{"formula": "(C2H10N2)(C4H2O4)", "sg": "P-1, no. 2", "xc": "r2SCAN+rVV10", "conduction-band effective mass at 11° from [1−10] [m_e]": 2.6, "conduction-band effective mass at 11° from [11−1] [m_e]": 4.8, "conduction-band effective mass at 13° from [111] [m_e]": 6.1}
{"formula": "SrLaAgSe3", "sg": "Pnma, no. 62", "xc": "r2SCAN+rVV10", "electron mass parallel to the b-axis [m_e]": 0.52, "c-axis electron effective mass [m_e]": 1.4, "me* along a [m_e]": 1.4}
{"formula": "TlAgReCl6", "sg": "P-31c, no. 163", "xc": "r2SCAN+rVV10", "me* (∥ ab) [m_e]": 3.7, "c-axis electron effective mass [m_e]": 9.3}
{"formula": "C8H28Cl8N4O2Sn", "sg": "P-1", "xc": "r2SCAN+rVV10", "effective mass of electrons at an angle of 3° to the crystallographic b axis [m_e]": 0.96, "me* (5° from a*) [m_e]": 4.8, "effective mass of electrons at an angle of 6° to the crystallographic c axis [m_e]": 12}
{"formula": "SeI3", "sg": "C2/m, no. 12", "xc": "r2SCAN+rVV10", "electron mass parallel to the b-axis [m_e]": 0.49, "conduction-band effective mass at 28° from [10−1] [m_e]": 1.4, "conduction-band effective mass at 30° from [101] [m_e]": 2.5}
{"formula": "CaZnMn(AsO4)2(OH)·H2O", "sg": "P1", "xc": "r2SCAN+U", "c-axis electron effective mass [m_e]": 15}
{"formula": "K3La2AcTe6", "sg": "C2/m, no. 12", "xc": "r2SCAN+rVV10", "electron mass parallel to the b-axis [m_e]": 0.52, "electron effective mass in a direction tilted 4 degrees from the a axis [m_e]": 0.53, "electron m* at 4° relative to the a–b plane normal [m_e]": 0.66}
{"formula": "Mg3P2", "sg": "P42/nmc", "xc": "r²SCAN", "me* (∥ ab) [m_e]": 0.35, "c-axis electron effective mass [m_e]": 0.34}
{"formula": "CsCu2AtCl2", "sg": "P2_1/m, no. 11", "xc": "r2SCAN+rVV10", "electron effective mass in a direction tilted 6 degrees from the a axis [m_e]": 0.28, "electron mass parallel to the b-axis [m_e]": 0.38, "electron m* at 6° relative to the a–b plane normal [m_e]": 0.49}
{"formula": "Mg2VO2(BO3)", "sg": "Pbam, no. 55", "xc": "r2SCAN+U", "c-axis electron effective mass [m_e]": 1.9}
{"formula": "C18H10N2S2", "sg": "Pmn2_1, no. 31", "xc": "r2SCAN+rVV10", "c-axis electron effective mass [m_e]": 6.0, "me* along a [m_e]": 7.2, "electron mass parallel to the b-axis [m_e]": 19}
{"formula": "CaGa2SnO6", "sg": "R-3, no. 148", "xc": "r²SCAN", "me* (∥ ab) [m_e]": 0.33, "c-axis electron effective mass [m_e]": 0.49}